Relaxed structures from a DFT study of Al on Ga's site next to Zn on Ga's site in GaN (P63mc)

They can include metastable forms and reference structures, such as a clean host or a free molecule. Learned potentials proposed many of the starting structures, and made any amorphous part.

A periodic cell (AlGa76N78Zn, net moment 1 μB), relaxed in HSE06:
156
Lattice="11.1438 -2.7574 5.1846 -1.592 -8.2721 10.3692 6.3679 -5.5148 -10.3692" pbc="T T T"
N 7.958 -6.435 -8.416
Ga 6.368 -7.357 -7.776
N 6.371 -7.355 -5.821
N 9.554 -7.352 -5.824
N 12.742 -7.354 -5.823
N 4.778 -4.595 -5.833
Ga 6.367 -9.192 -5.172
Ga 9.551 -9.189 -5.184
Ga 4.779 -6.434 -5.187
Ga 7.961 -6.434 -5.187
Ga 11.148 -6.435 -5.186
N 6.365 -9.193 -3.213
N 9.555 -9.19 -3.233
N 12.737 -9.192 -3.232
N 15.919 -9.198 -3.231
N 4.775 -6.43 -3.234
N 7.963 -6.431 -3.234
N 11.145 -6.433 -3.232
N 3.184 -3.674 -3.235
N 6.368 -3.676 -3.234
Ga 4.767 -10.12 -2.573
Ga 7.968 -10.115 -2.582
Ga 11.146 -10.109 -2.591
Ga 14.327 -10.112 -2.593
Ga 9.552 -7.353 -2.592
Ga 12.736 -7.354 -2.594
Ga 15.919 -7.358 -2.605
Ga 6.368 -7.344 -2.583
Ga 4.774 -4.593 -2.591
Ga 7.96 -4.595 -2.591
N 6.327 -12.847 -0.622
N 4.709 -10.193 -0.625
N 8.021 -10.145 -0.639
N 11.162 -10.111 -0.639
N 14.334 -10.112 -0.639
N 3.185 -7.358 -0.637
N 9.556 -7.351 -0.638
N 12.739 -7.352 -0.64
N 6.366 -7.289 -0.637
N 4.767 -4.58 -0.639
N 7.969 -4.583 -0.639
N 11.145 -4.593 -0.638
N 3.178 -1.83 -0.64
Zn 6.356 -9.203 -0.144
Al 4.767 -11.954 -0.011
Ga 7.955 -11.953 -0.009
Ga 11.141 -11.95 -0.005
Ga 14.329 -11.95 0.002
Ga 9.559 -9.196 -0.008
Ga 12.744 -9.192 -0.002
Ga 4.775 -6.426 -0.007
Ga 7.96 -6.43 -0.008
Ga 11.145 -6.434 -0.003
Ga 14.329 -6.433 -0.004
Ga 3.178 -3.669 -0.002
Ga 6.369 -3.678 -0.004
Ga 1.585 -0.908 -0.003
N 4.77 -11.959 1.9
N 9.554 -14.712 1.953
N 7.962 -11.96 1.951
N 11.142 -11.95 1.951
N 14.327 -11.949 1.955
N 3.171 -9.19 1.951
N 9.564 -9.19 1.952
N 12.742 -9.19 1.953
N 1.59 -6.433 1.953
N 4.768 -6.425 1.953
N 7.967 -6.426 1.953
N 11.145 -6.433 1.952
N 3.178 -3.673 1.954
N 6.368 -3.677 1.953
N 9.556 -3.671 1.956
N 6.367 -9.192 2.11
Ga 6.36 -12.867 2.579
Ga 9.556 -12.876 2.589
Ga 12.734 -12.868 2.593
Ga 4.727 -10.146 2.575
Ga 8.008 -10.138 2.587
Ga 11.155 -10.112 2.589
Ga 14.332 -10.111 2.593
Ga 3.181 -7.352 2.59
Ga 9.555 -7.351 2.59
Ga 12.738 -7.352 2.59
Ga 6.367 -7.299 2.589
Ga 1.589 -4.596 2.595
Ga 4.771 -4.586 2.59
Ga 7.965 -4.586 2.591
Ga 11.145 -4.595 2.592
Ga 3.182 -1.836 2.591
Ga 6.371 -1.84 2.592
N 6.363 -12.867 4.536
N 9.547 -12.869 4.543
N 12.718 -12.868 4.545
N 1.59 -10.109 4.544
N 4.774 -10.114 4.535
N 7.962 -10.111 4.543
N 11.144 -10.11 4.545
N 3.183 -7.352 4.545
N 9.552 -7.352 4.545
N 12.735 -7.354 4.545
N 6.367 -7.349 4.545
N 4.776 -4.593 4.545
N 7.962 -4.593 4.545
N 11.144 -4.598 4.545
N 14.359 -15.618 4.563
N 1.591 -4.595 4.55
Ga 12.747 -14.706 5.18
Ga 4.775 -11.956 5.184
Ga 7.956 -11.956 5.18
Ga 14.326 -11.962 5.175
Ga 11.137 -11.949 5.182
Ga 3.179 -9.189 5.181
Ga 6.366 -9.192 5.176
Ga 9.558 -9.187 5.183
Ga 12.739 -9.194 5.182
Ga 1.589 -6.433 5.187
Ga 4.769 -6.429 5.185
Ga 7.966 -6.429 5.184
Ga 11.146 -6.434 5.183
Ga 6.37 -3.676 5.184
Ga 9.556 -3.674 5.183
N 12.735 -14.706 7.136
N 7.958 -11.947 7.133
N 11.137 -11.947 7.137
N 3.186 -9.194 7.133
N 6.366 -9.192 7.13
N 9.55 -9.19 7.136
N 1.589 -6.439 7.14
N 4.775 -6.435 7.138
N 7.958 -6.436 7.137
N 11.142 -6.436 7.138
Ga 9.549 -12.867 7.776
Ga 12.724 -12.868 7.774
Ga 1.591 -10.109 7.775
Ga 4.776 -10.111 7.776
Ga 7.959 -10.11 7.774
Ga 11.143 -10.11 7.775
Ga 3.183 -7.355 7.778
Ga 6.367 -7.354 7.776
Ga 9.552 -7.352 7.778
Ga -0.005 -7.35 7.787
N 4.78 -10.111 9.729
N 7.962 -10.106 9.727
N 11.144 -10.109 9.729
N 3.185 -7.366 9.73
N 6.369 -7.355 9.73
N 9.554 -7.351 9.731
Ga 7.963 -11.942 10.37
Ga 11.143 -11.946 10.371
Ga 3.186 -9.197 10.367
Ga 6.37 -9.192 10.371
Ga 9.553 -9.189 10.368
N 11.144 -11.945 12.326
N 6.372 -9.193 12.327
N 9.552 -9.194 12.317
Ga 7.966 -10.107 12.973

A periodic cell (AlGa76N78Zn, charge -1), relaxed in HSE06:
156
Lattice="11.1438 -2.7574 5.1846 -1.592 -8.2721 10.3692 6.3679 -5.5148 -10.3692" pbc="T T T"
N 7.959 -6.434 -8.417
Ga 6.37 -7.354 -7.779
N 6.371 -7.355 -5.827
N 9.555 -7.351 -5.828
N 12.744 -7.354 -5.823
N 4.778 -4.595 -5.833
Ga 6.368 -9.192 -5.174
Ga 4.78 -6.434 -5.189
Ga 7.962 -6.432 -5.19
Ga 11.148 -6.435 -5.186
N 6.365 -9.194 -3.229
N 9.556 -9.189 -3.24
N 12.737 -9.192 -3.232
N 15.92 -9.194 -3.231
N 4.773 -6.432 -3.241
N 7.965 -6.433 -3.242
N 11.146 -6.435 -3.231
N 3.184 -3.676 -3.233
N 6.368 -3.681 -3.228
Ga 4.774 -10.117 -2.565
Ga 7.962 -10.111 -2.576
Ga 11.141 -10.108 -2.589
Ga 14.329 -10.11 -2.593
Ga 6.368 -7.352 -2.577
Ga 9.549 -7.355 -2.593
Ga 12.738 -7.353 -2.594
Ga 15.93 -7.348 -2.607
Ga 4.775 -4.6 -2.589
Ga 7.96 -4.601 -2.588
N 8.024 -10.147 -0.664
N 6.367 -7.286 -0.663
N 6.327 -12.847 -0.624
N 4.708 -10.196 -0.649
N 11.162 -10.11 -0.638
N 14.334 -10.111 -0.641
N 3.187 -7.359 -0.639
N 9.556 -7.352 -0.64
N 12.739 -7.352 -0.639
N 4.766 -4.582 -0.637
N 7.97 -4.585 -0.636
N 11.146 -4.594 -0.636
N 3.177 -1.831 -0.638
Al 4.77 -11.938 -0.012
Ga 7.952 -11.935 -0.008
Ga 11.139 -11.949 -0.005
Ga 14.329 -11.95 0
Ga 3.2 -9.212 -0.01
Zn 6.36 -9.203 0.003
Ga 9.543 -9.203 -0.007
Ga 12.742 -9.193 0
Ga 4.79 -6.439 -0.008
Ga 7.946 -6.442 -0.007
Ga 11.141 -6.437 -0.002
Ga 14.331 -6.434 -0.004
Ga 3.18 -3.671 -0.001
Ga 6.369 -3.682 -0.004
Ga 1.586 -0.904 -0.004
N 4.773 -11.952 1.9
N 14.327 -11.949 1.948
N 9.555 -14.709 1.954
N 7.961 -11.952 1.953
N 11.143 -11.95 1.951
N 3.18 -9.193 1.953
N 6.367 -9.193 2.034
N 9.556 -9.193 1.955
N 12.739 -9.192 1.955
N 1.593 -6.435 1.952
N 4.775 -6.431 1.954
N 7.961 -6.432 1.955
N 11.145 -6.434 1.954
N 3.182 -3.675 1.954
N 6.369 -3.677 1.953
N 9.553 -3.673 1.958
Ga 6.36 -12.858 2.575
Ga 9.548 -12.866 2.588
Ga 12.738 -12.865 2.594
Ga 4.787 -10.112 2.578
Ga 7.949 -10.104 2.588
Ga 11.143 -10.11 2.589
Ga 14.333 -10.114 2.592
Ga 3.19 -7.357 2.586
Ga 6.367 -7.367 2.589
Ga 9.548 -7.357 2.586
Ga 12.737 -7.354 2.59
Ga 1.592 -4.597 2.591
Ga 4.776 -4.599 2.588
Ga 7.961 -4.599 2.589
Ga 11.144 -4.596 2.592
Ga 3.184 -1.836 2.589
Ga 6.372 -1.839 2.591
N 6.363 -12.866 4.536
N 9.548 -12.871 4.545
N 12.72 -12.867 4.545
N 1.59 -10.11 4.546
N 11.146 -10.11 4.546
N 3.185 -7.353 4.545
N 9.552 -7.353 4.546
N 12.736 -7.355 4.545
N 1.592 -4.596 4.544
N 4.777 -4.593 4.544
N 7.964 -4.593 4.547
N 11.145 -4.599 4.546
N 14.361 -15.619 4.563
N 4.767 -10.119 4.55
N 7.968 -10.115 4.558
N 6.368 -7.343 4.559
Ga 12.75 -14.704 5.179
Ga 4.775 -11.95 5.185
Ga 7.957 -11.951 5.181
Ga 11.14 -11.95 5.182
Ga 3.185 -9.193 5.182
Ga 6.366 -9.193 5.167
Ga 9.553 -9.193 5.183
Ga 12.744 -9.198 5.181
Ga 1.592 -6.436 5.185
Ga 4.775 -6.432 5.186
Ga 7.96 -6.433 5.184
Ga 11.144 -6.436 5.181
Ga 3.184 -3.675 5.182
Ga 6.37 -3.677 5.183
Ga 9.556 -3.672 5.182
N 12.736 -14.707 7.136
N 7.959 -11.952 7.138
N 11.141 -11.95 7.138
N 3.183 -9.193 7.139
N 6.366 -9.193 7.133
N 9.553 -9.191 7.139
N 1.588 -6.441 7.133
N 4.772 -6.433 7.142
N 7.961 -6.434 7.14
N 11.145 -6.435 7.136
Ga 9.551 -12.869 7.777
Ga 12.738 -12.866 7.773
Ga 1.591 -10.109 7.777
Ga 4.777 -10.112 7.774
Ga 7.958 -10.111 7.771
Ga 11.146 -10.111 7.774
Ga 3.178 -7.352 7.781
Ga 6.366 -7.355 7.773
Ga 9.553 -7.353 7.776
Ga -0.005 -7.346 7.786
N 4.779 -10.113 9.731
N 7.963 -10.107 9.726
N 11.145 -10.111 9.726
N 3.184 -7.367 9.733
N 6.368 -7.355 9.729
N 9.554 -7.351 9.727
Ga 7.962 -11.944 10.371
Ga 11.144 -11.947 10.371
Ga 3.185 -9.195 10.368
Ga 6.371 -9.192 10.369
Ga 9.554 -9.19 10.366
N 11.143 -11.946 12.327
N 6.373 -9.193 12.326
N 9.552 -9.196 12.309
Ga 7.97 -10.106 12.973
